- NiAl (110) surface, bare before adsorption, with 4.3 × 10¹⁴ N atoms/cm² adsorbed, reaction N(g) → N(surface), in-plane supercell area: 0.92 nm2: r2SCAN+rVV10 (remark: this method missed its lab check; a rebuilt layer, which a real surface needn't reach) average ΔE of reaction over the coverage range from zero to the present coverage -5.12 eV
- fluorinated monoclinic HfO2(-111), with 18.3 F per nm², reaction Hf(CH3COO)3* + F* → Hf vacancy + HfF(CH3COO)3(g) at a top Hf atom (originally bonded to already come out onto the surface, 6.3 Å from its site, and has 6 F), in a rebuilt form of the surface, 1.31 nm² cell: ωB97M-V//r2SCAN+rVV10 (remark: not checked against measurements; includes a rearrangement of the surface; the surface has many rebuilt forms, and lower ones may exist; the surface is metastable, as it has a lower form) desorption energy (E_des) of the etch product 4.62 eV
- HCO(ads) on Ru(101̄1): rev-vdW-DF2 (remark: this method missed its lab check) formation energy taking CH₄(g), H₂O(g) and H₂(g) as reference states 0.56 eV
- amorphous indium gallium zinc oxide with an atomic ratio of In:Ga:Zn = 3:1:2, Ga atom (bonded to 5 O at 1.86 to 2.12 Å), quenched structure 6, no defects: LAK on r2SCAN geometries (remark: such values missed their lab check; a learned potential made the glass; the sign means little, as η is near 1) ⁷¹Ga QCC (C_Q) 9.3 MHz
- CH₃Cl(a) → CH₃(a) + Cl(a) on the Co(0001) facet: harmonic transition-state theory on r2SCAN+rVV10//rev-vdW-DF2 (remark: the same calculation in rev-vdW-DF2 missed its lab check on barriers) log10 of the rate constant of the forward reaction in s⁻¹ at 200 °C 11.0, log10 of the rate constant of the forward reaction in s⁻¹ at 300 °C 11.5, log10 of the rate constant of the forward reaction in s⁻¹ at 400 °C 11.9, log10 of the reverse rate coefficient in s⁻¹ per surface site at 300 °C, for unit coverages of the reacting species -5.3, log10 of the reaction probability per incident gas molecule at 300 °C 0.0
- amorphous indium gallium zinc oxide with an atomic ratio of In:Ga:Zn = 1:3:6, O atom (neighbours Ga at 1.81 Å (which has 3 O), Ga at 2.07 Å (5 O), In at 2.16 Å (5 O), Zn at 2.34 Å (5 O); 3.1 Å from the defect) at an O vacancy (charge +1; the missing O was bonded to 2 Ga and 1 Zn; nearest metals Ga at 1.6 Å, Ga at 1.8 Å, Zn at 2.5 Å, Ga at 3.4 Å and Zn at 3.5 Å): r2SCAN meta-GGA (remark: not checked against measurements; a learned potential made the glass; this form is never the stable one in HSE06) isotropic ¹⁷O hyperfine constant a_iso -15.9 MHz, principal ¹⁷O hyperfine coupling constant of smallest magnitude -2.0 MHz, principal ¹⁷O hyperfine coupling constant of intermediate magnitude -2.4 MHz, largest-magnitude principal value of the ¹⁷O hyperfine tensor -43.3 MHz
- gas-phase reaction PMe2(NMe2) → PMe2 + NMe2: a collision-limit estimate on PBE0-D3(BJ) (remark: not checked against measurements) common logarithm of an upper bound on the high-pressure-limit rate constant in s⁻¹ at 200 °C -10.9, common logarithm of an upper bound on the high-pressure-limit rate constant in s⁻¹ at 300 °C -5.6, common logarithm of an upper bound on the high-pressure-limit rate constant in s⁻¹ at 400 °C -1.9
- TS1 for Si–O cleavage by H₃PO₄ in the SiO₂ cluster model Si(OSiH₃)₃-OSiH₃ in aqueous solution, 3 further explicit waters, etchant at 1 mol/L, associative path; at this point: Si-O forms: ωB97M-V/SMD//B3LYP-D4 bond order (Wiberg) of the Si–O linkage to the departing fragment 0.68, IAO-derived charge of the silicon center 1.87 e, intrinsic atomic orbital (IAO) charge of the departing oxygen -0.99 e, Wiberg bond index (WBI) for the incipient Si–O bond 0.27
- diamond cubic Si in Fd-3m, Pt on Si's site, charge -1, spin 1/2, about C1 symmetry, nucleus: Si with 4 Si at 2.35 to 2.36 Å, 5.97 Å from the atom with the most spin, mean of 2 alike: PBEsol on HSE06 geometries (remark: not the lowest state that a search found; the ground state is unsure) atomic spin population (Voronoi partitioning) 0.026 electrons
- gas-phase reaction As(vinyl)Cl2 → AsCl2 + vinyl: a collision-limit estimate on CCSD(T)//PBE0-D3(BJ) (remark: not checked against measurements) common logarithm of an upper bound on the high-pressure-limit rate constant in s⁻¹ at 200 °C -13.3, common logarithm of an upper bound on the high-pressure-limit rate constant in s⁻¹ at 300 °C -7.7, common logarithm of an upper bound on the high-pressure-limit rate constant in s⁻¹ at 400 °C -3.7
- aqueous Si etch reaction in which water assisted by NH2(CH2)2NH2 splits the Si-Si bond of the model cluster SiH₂(SiH₃)-SiH₃, extra explicit waters: 3, etchant: 1 M, mechanism: associative: ωB97M-V/C-PCM//B3LYP-D4 (remark: this method missed its lab check; the change with temperature is unreliable) log₁₀(k_TST/s⁻¹) per bond (80 °C, [etchant] = 1 M) 0.5
- Mo(OH)Cl₂ bound to the (001) face of β-Mo₂N terminated by both molybdenum and nitrogen: rev-vdW-DF2 (remark: some starts fell apart, so it may be short-lived) shortest adsorbate-surface Mo-Mo bond length 2.32 angstrom, shortest Cl–Mo bond length between adsorbate and surface 2.46 angstrom, shortest O–Mo bond length between adsorbate and surface 2.12 angstrom, maximum Mo-Cl bond length within the adsorbate 2.81 angstrom, molybdenum–oxygen bond length in the adsorbate 2.05 angstrom, oxygen–hydrogen bond length in the adsorbate 0.98 angstrom
- CaZrO₃ in its perovskite form, (001)-oriented film under +1% biaxial strain, space group P21/m, pseudocubic axes with a ≤ b, single domain, 0 K, constant strain: r2SCAN+rVV10 with PBEsol's Born charges and ε∞ (remark: not checked against measurements) through-thickness large-signal dielectric constant κ for a ±1 MV/cm field swing 27.7, out-of-plane polarization change ΔP_⊥ under an applied field of 1 MV/cm 2.36 μC/cm2, ESD (1 MV/cm, field normal to film) 1.18 J/cm³
- Mo(110), with half a layer of O in threefold hollows (2×1), C atom (bonded to H and 2 C; one of 5 alike) of intact adsorbed aniline, coverage 0.89 per nm²: r2SCAN ΔSCF on r2SCAN+rVV10 geometries (remark: its lab check passed, but had no case like this) C 1s core-level binding energy (CLBE, Fermi-level reference, aligned to one measured peak) 284.43 eV
- clean (111) surface of copper, O atom (bonded to 3 Cu of the surface) of reacted N2O (split into N2 (on Cu) and O (on Cu)), coverage = 1.14/nm2: PBEsol ΔSCF on r2SCAN+rVV10 geometries (remark: not checked against measurements; other products may be lower) O 1s core-level shift (CLS) from O bound to N in gas-phase N₂O after conversion to the vacuum scale by adding the adsorbate-free surface's work function -7.84 eV
- amorphous indium gallium zinc oxide with an atomic ratio of In:Ga:Zn = 3:1:1, O atom (neighbours In at 2.09 Å (which has 6 O), In at 2.14 Å (6 O), In at 2.18 Å (6 O), In at 2.48 Å (5 O)), sample 4, generated by quenching, no defect introduced, smeared by 1 eV, energy axis anchored to the peak position measured for ZnO: r2SCAN with a full core hole (remark: not checked against measurements; a learned potential made the glass) maximum cross-section σ_max of the 1st of 2 O K-edge absorption peaks 0.87 Mb, O K-edge XAS peak cross-section (peak 2 of 2) 0.89 Mb
- P21/c ZrO₂ with 6.25% of the cations replaced by Sc and 6.25% by V, unstressed, disorder represented by a single Zr₂₈Sc₂V₂O₆₄ quasirandom cell: r2SCAN meta-GGA mean static k value at fixed strain 21.9, smallest principal component of the clamped static dielectric tensor 16.9, intermediate principal static κ at fixed strain 23.3, maximum principal static dielectric constant, strain-clamped 25.5
- 4H-SiC(0001) that is otherwise covered with H, reaction Cl* → Cl(g) (desorption of a radical) at a surface Si atom, H on an adjacent Si, 0.98 nm² surface cell: RPBE//r2SCAN+rVV10 (remark: not checked against measurements) energy change on desorption 4.27 eV
- the gas-phase dissociative ionization e⁻ + Ru(allyl)Br(CO)3 → Ru(allyl)(CO)3 + Br⁺ + 2 e⁻: B2GP-PLYP-D3(BJ)//ωB97X-D3(BJ) (remark: not checked against measurements) thermodynamic threshold energy at 0 K 14.69 eV
- (001)-oriented anatase TiO₂/ZrO₂ superlattice, 3 and 1 cation planes in turn, stress-free, space group C2, the ideal anatase cell's axes a ≤ b: PBEsol on r2SCAN+rVV10 geometries (remark: not checked against measurements; its symmetry isn't settled) ⟨Z*_aa⟩ of Ti 6.40 e, site-averaged b-axis Born effective charge of titanium 6.40 e, mean cc component of the Born effective charge tensor of Ti 5.34 e, ⟨Z*_aa⟩ of Zr 5.32 e, site-averaged b-axis Born effective charge of zirconium 5.32 e, mean cc component of the Born effective charge tensor of Zr 5.86 e
- low quartz (SiO₂), Ir_Si defect, charge +2, spin 1/2, about C2 symmetry, nucleus: O with 2 Si at 1.59 to 1.64 Å, 3.36 Å from the atom with the most spin, mean of 2 alike: DD-PBE0 on HSE06 geometries a_iso(¹⁷O) -0.21 MHz, anisotropic ¹⁷O hyperfine coupling constant b (A∥ = a + 2b) -1.10 MHz, quadrupolar coupling constant χ of oxygen-17 -5.34 MHz, atomic spin population (Voronoi partitioning) 0.004 electrons
- OSG network (SiCOH) of composition Si₃₂C₁₆O₄₈H₃₂ whose bridging units are 25% CH₂, one Xe atom, bottleneck in one cell, ring of 12 Si + 3 C + 9 O, center 1.57 Å from the closest atom of the pristine glass, closest contact d(Xe–H) = 2.62 Å: r2SCAN+rVV10 (remark: the glass is a bond-switching model) hop length d over the migration barrier 12.1 angstrom, largest net atomic displacement in the glass network on barrier crossing 0.2 angstrom, diffusion barrier of that individual hop from its less stable site, with coarser settings 1.26 eV, single-jump E_a from the more stable side (coarser settings) 1.26 eV
- CH₃C(a) → CH₂C(a) + H(a) on the Al-terminated (110) face of Al₃Ta: r2SCAN+rVV10//rev-vdW-DF2 (remark: not checked against measurements) reaction energy with each species adsorbed separately 0.54 eV
- formation of Br⁻ and neutral AlBr₂(py) by DEA to AlBr₃(py) in the gas phase, py: pyridine: r2SCAN-D4//ωB97X-D3(BJ) (remark: not checked against measurements) thermodynamic threshold energy at 0 K 1.13 eV
- isolated system of one neutral boron atom and one neutral aluminum atom, head-on impact, CM-frame energies, lowest electronic state obtained: scalar-relativistic CCSD(T) (remark: not checked against measurements) classical turning point at 1 eV 1.542 angstrom, classical turning point at 3 eV 1.439 angstrom, classical turning point at 10 eV 1.234 angstrom, classical turning point at 30 eV 0.942 angstrom, classical turning point at 100 eV 0.641 angstrom, classical turning point at 300 eV 0.440 angstrom
- Co₆HfGe₆ in P6/mmm, r²SCAN geometry: LAK ballistic conductance per unit area across the (0001) plane 0.719 ×10¹⁵ S/m², ballistic conductance per unit area across the (101̄0) plane 0.305 ×10¹⁵ S/m², ballistic conductance per unit area across the (112̄0) plane 0.313 ×10¹⁵ S/m², ballistic conductance per unit area across the (101̄1) plane 0.448 ×10¹⁵ S/m²
- Ge-Si bond breaking by H2O in the water-solvated GeH(OH)₂-SiH₃ cluster model of SiGe, 3 additional explicit water molecules, pure water, direct pathway without an adduct: PBE0-D3(BJ)/SMD//B3LYP-D4 (remark: this method missed its lab check; ωB97M-V's barriers for Ge and SiGe are far above those from measured etch rates) effective activation Gibbs energy at 25 °C (maximum rise above the lowest preceding minimum, reactants included) 156.1 kJ/mol, lg(k/s⁻¹) per bond from Eyring theory in pure H2O at 25 °C -14.5
- amorphous indium gallium zinc oxide with an atomic ratio of In:Ga:Zn = 1:3:2, O vacancy (charge +1; the missing O was bonded to 1 In and 2 Ga; nearest metals In at 2.1 Å, Ga at 2.1 Å, Ga at 2.8 Å, Ga at 3.2 Å and Ga at 3.3 Å): r2SCAN meta-GGA (remark: not checked against measurements; a learned potential made the glass; it may ionize in a larger cell; this form is never the stable one in HSE06) standard deviation of the full EPR spectrum due to In, Ga and H hyperfine splittings 495.9 mT, standard deviation of the full EPR spectrum due to In, Ga and H hyperfine splittings excluding the largest-contributing nucleus 33.1 mT, participation ratio P of the spin distribution (~170-atom cell, whole cell = 1) 0.047
- GaSb, Cᵢ defect: r2SCAN+rVV10 with HSE06 band edges (remark: an unsure finite-size correction; a lower state may be missing; not converged with the cell's size; unreliable, as a larger cell changes the relaxation energy greatly) Franck-Condon shift d_FC for capture of a hole by a center of charge -1 0.74 eV, mean energy of the phonons coupled to hole capture by a centre of charge -1 13 meV
- the gas-phase dissociative electron attachment e⁻ + AlH → Al⁻ + H: CCSD(T)//ωB97X-D3(BJ) (remark: not checked against measurements) thermodynamic threshold energy at 0 K 2.62 eV
- Al-terminated CsCl-type RuAl(100) roughened by 0.5 monolayer of its own atoms on random lattice sites, averaged over 2 configurations, surface cell area 142 Å²: r2SCAN + Boltzmann transport (remark: this method missed its lab check on pure metals; a wider cell would probably scatter more) degree of diffuse electron scattering, 1 - p (0 when purely specular) 0.460, excess resistivity × film thickness per surface, thick-film limit 3.84 μΩ cm nm
- H-covered Si0.75Ge0.25(001)-2×1, strained to the lattice of Si (−1.0%), reaction Ge2H6(g) + H* → GeH3* + GeH4(g) (exchange with a surface group; the molecule's Ge atom gives one of its own H atoms to the leaving group, and takes the surface's) at a surface Si atom, 2.36 nm² cell: HSE06-D3(BJ)//r2SCAN+rVV10 (remark: not checked against measurements; one random arrangement of the alloy; the saddle covers only part of the step) activation energy from the adsorbed state 1.75 eV, TS energy vs. separated reactants 1.19 eV, reverse reaction barrier relative to the adsorbed product state 1.69 eV, overall kinetic barrier for reaction and desorption (largest cumulative climb between any state and a later one) 1.75 eV